DFT results

We ran rev-vdW-DF2//r²SCAN+rVV10 on the reaction [C2H3O2]* + Hf(NO3)4 → NO3* + [C2H3O2]Hf(NO3)3* at a full inhibitor layer of acetic acid (bound by AcOH → C2H3O2* + ½ H2; 7.6 per nm²) on bare Ru(0001) surface (1.57 nm² of surface per supercell) (remark: not checked against measurements; an inhibitor lifts off the surface, over an unknown barrier; an unconfirmed saddle; the adsorbed precursor is ionized, so this holds only at about one per cell) and found that its activation barrier (from the adsorbed state) is 0.78 eV.
When the reaction Mo(C6H6)2 → C12H11Mo* + H* (by C-H scission) on model native oxide of W: a-WO3, 4.1 OH nm⁻² (1.46 nm² of surface per supercell) is calculated with optB88-vdW//r²SCAN+rVV10 (remark: r2SCAN+rVV10 missed its lab check on barriers; a higher saddle may lie on the way; a lower path may exist; an electron probably moves on adsorption; may be too low, as electrons probably enter the slab's coarsely sampled conduction band; one patch of a glass that a learned potential made; the adsorbed molecule is an ion; the path was followed in a higher electronic state), the activation barrier (from the adsorbed state) is 1.67 eV.
When the reaction O-H* + MoCp2H2 → O-MoH(C5H5)2* + H2 (MoCp2H2 = bis(cyclopentadienyl)dihydridomolybdenum) on amorphous SiO2 with 4.1 OH/nm² (1.45 nm² of surface per supercell) is calculated with r²SCAN+rVV10 (remark: this method missed its lab check on barriers; a higher saddle may lie on the way; one patch of a glass that a learned potential made; the adsorbed and transition states count from slightly different forms of the surface; the reference surface relaxed to a lower form; the slab has a lower form; the surface rearranged as it relaxed), the activation barrier (from the adsorbed state) is 1.46 eV.
When the reaction N-H* + AlHMe2 → N-AlHMe* + CH4 (AlHMe2 = hydridodimethylaluminium) on a-Si3N4 surface bearing 4.3 NH2 groups and 4.3 NH groups per nm² (1.16 nm² of surface per supercell) is calculated with rev-vdW-DF2//r²SCAN+rVV10 (remark: r2SCAN+rVV10 missed its lab check on barriers; a higher saddle may lie on the way; its edge-sharing tetrahedra may be unusually reactive; one patch of a glass that a learned potential made; the slab has a lower form), the activation barrier (from the adsorbed state) is 1.14 eV and the transition-state energy (relative to the separated reactants) is -0.56 eV.
When the etch step (*O)2(*SiH)SiH + H2O2(g) → (*O)2SiH(OH) + *SiH(OH) (H2O2 breaking the Si-Si dimer bond; O inserted in two of its back bonds) on Si(100)(2×1)-H, one H atop each dimer atom (periodic surface cell, 1.18 nm² in area) is calculated with r²SCAN+rVV10 (remark: this method missed its lab check on barriers; a lower path may exist; its electronic state is in doubt), the activation barrier (from the adsorbed state) is 1.08 eV, the transition-state energy (relative to the separated reactants) is 0.72 eV, the reverse barrier is 6.76 eV and the overall barrier (largest rise from any state to a later one) is 1.08 eV.
When the reaction O-H* + SiMe2(nBu)(NMe2) → O-SiMe2(nBu)* + HNMe2 (SiMe2(nBu)(NMe2) = butyl(dimethylamino)dimethylsilane) on amorphous HfO2 with 6.7 OH per nm² (1.19 nm² cell) is calculated with HSE06-D3(BJ)//r²SCAN+rVV10 (remark: r2SCAN+rVV10 missed its lab check on barriers; crowded by its periodic images; one patch of a glass that a learned potential made), the activation barrier (from the adsorbed state) is 1.21 eV.
We ran r²SCAN+rVV10 on the reaction SiH4(g) → SiH3* + H* (dissociative adsorption) at the two atoms of one dimer (bare Si and bare Si) on clean Si(001)-2×1 with one Sb atom just underneath the site (slab model with a 2.36 nm² lateral cell) (remark: this method missed its lab check on barriers; a barrierless path may exist; its electronic state is in doubt) and found that its activation barrier (from the adsorbed state) is 0.33 eV, its transition-state energy (relative to the separated reactants) is -0.02 eV, its reverse barrier is 2.00 eV and its overall barrier (largest rise from any state to a later one) is 0.33 eV.
We ran rev-vdW-DF2//r²SCAN+rVV10 on the reaction RuCp2 → Ru(C5H5)* + C5H5* (dissociative adsorption) on bare Al(111) surface (slab model with a 1.10 nm² lateral cell) (remark: r2SCAN+rVV10 missed its lab check on barriers; a higher saddle may lie on the way) and found that its activation barrier (from the adsorbed state) is 1.08 eV, its transition-state energy (relative to the separated reactants) is 0.55 eV, its reverse barrier is 2.13 eV and its overall barrier (largest rise from any state to a later one) is 1.08 eV.
When the reaction Si-O + H2O → Si-OH + H-O of one molecule with one Si-O bond in vitreous Na2Si2O5 (at one 1.57 Å bond chosen for a low-energy saddle point, where the Si under attack has 4 O neighbours and the leaving O has 1 Si and 3 Na, its other bonds lying at 92°, 100° and 147° to this one) is calculated with r²SCAN on r²SCAN+rVV10 geometries (remark: barely checked against measurements; a learned potential made the glass; other bonds change too; probably about 0.2 eV too low, to judge by coupled cluster on molecules; the search is unsure in glasses with a metal; includes the molecule's move from another atom, where it may react more easily; the attacked bond doesn't fully break), the activation barrier (from the molecule's lowest state beside the bond) is 0.71 eV.
When the etch step (*Ge)GeF3 + HF(g) + NH3(g) → *GeH + GeF4(g) + NH3(g) (HF breaking the last Ge-Ge back bond, with NH3 as the proton's relay; once the site has reacted with 2 HF) on Ge(110):H with one H per top Ge (periodic surface cell, 1.36 nm² in area) is calculated with rev-vdW-DF2//r²SCAN+rVV10 (remark: r2SCAN+rVV10 missed its lab check on barriers; a higher saddle may lie on the way; a lower path may exist; the saddle covers only a later part of the step), the activation barrier (from the adsorbed state) is 0.79 eV and the transition-state energy (relative to the separated reactants) is -0.25 eV.
When the reaction SiH4(g) + H* → SiH3* + H2(g) (exchange with a surface group; the molecule's Si atom gives one of its own H atoms to the leaving group, and takes the surface's) at a surface Si atom on H-covered Si(001)-2×1, with one Ge atom just under the site (slab model with a 2.36 nm² lateral cell) is calculated with HSE06-D3(BJ)//r²SCAN+rVV10 (remark: not checked against measurements; a lower path may exist), the activation barrier (from the adsorbed state) is 2.46 eV, the transition-state energy (relative to the separated reactants) is 2.16 eV, the reverse barrier (from the adsorbed products) is 2.48 eV and the overall barrier (largest rise from any state to a later one, desorption included) is 2.46 eV.
When the etch step CCl4(g) → CCl2 (on 1 O) + 2 Cl (each on 1 Ti) (CCl4 breaking its C-Cl bond) on clean (110) facet of rutile-structured TiO2 (periodic surface cell, 1.15 nm² in area) is calculated with r²SCAN+rVV10 (remark: not checked against measurements; sensitive to the slab's thickness; the saddle may be that of another motion), the activation barrier (from the adsorbed state) is 1.13 eV, the transition-state energy (relative to the separated reactants) is 0.41 eV, the reverse barrier is 3.14 eV and the overall barrier (largest rise from any state to a later one) is 1.13 eV.